First-principles data

crystal; symmetry; method; result
MgTi2Ni3; No. 123; r2SCAN meta-GGA; enthalpy of formation -0.33 eV per atom
Li2FeIn(P2O7)2; No. 1; r2SCAN+U; "mean atoms-in-molecules (AIM) charge on Li 0.92 e; mean atoms-in-molecules (AIM) charge on Fe 2.08 e; mean atoms-in-molecules (AIM) charge on In 2.13 e; mean atoms-in-molecules (AIM) charge on P 3.89 e; mean atoms-in-molecules (AIM) charge on O -1.54 e"
C13H9AgN4O3; No. 9; HSE06 hybrid DFT; theoretical energy gap 2.67 eV
LiSr2(CN2)I3; No. 227; r2SCAN meta-GGA; r2SCAN gap without SOC 4.70 eV
NiSnTeO6; No. 163; HSE06 hybrid DFT; largest magnitude of the magnetisation integrated over one Ni-centred atomic sphere 1.71 Bohr magnetons
CaRh4P2; No. 136; r2SCAN meta-GGA; "Ca-3d N(E_F) per eV per Ca atom 0.18; Rh-4d N(E_F) per eV per Rh atom 0.54; P-3p N(E_F) per eV per P atom 0.21"
YScRuSi2; I-4m2; r2SCAN meta-GGA; "plasma frequency ω_p 3.73 eV; rms Fermi velocity ⟨v_F²⟩^(1/2) 4.94 ×10⁵ m/s; figure of merit ρ_0λ 18.1 ×10⁻¹⁶ Ω m²; lowest Drude plasma frequency 3.20 eV; highest plasma frequency ω_p in any direction 3.97 eV; figure of merit ρλ along the optimal transport axis 16.6 ×10⁻¹⁶ Ω m²"
LiTlRuBr6; No. 149; HSE06 hybrid DFT; theoretical lowest direct bandgap 1.05 eV
Au3Zn4; Immm; r2SCAN meta-GGA; "occupation n_5d per Au atom 9.8; DOS-weighted average of E − E_F over occupied Au 5d states -5.24 eV; occupation n_3d per Zn atom 10; DOS-weighted average of E − E_F over occupied Zn 3d states -7.94 eV"
La4SbAs2S; No. 74; r2SCAN+rVV10; "mean atoms-in-molecules (AIM) charge on La 1.64 e; mean atoms-in-molecules (AIM) charge on Sb -1.61 e; mean atoms-in-molecules (AIM) charge on As -1.74 e; mean atoms-in-molecules (AIM) charge on S -1.46 e"
Mo2CoIr; Pmm2; r2SCAN meta-GGA; magnetic moment per atom 0.00 Bohr magnetons per atom
Cs2MnCl5; No. 107; r2SCAN+U+rVV10; "nearest-neighbour Mn–Cl distance 2.30 Å; nearest-neighbour Cs–Cl distance 3.55 Å"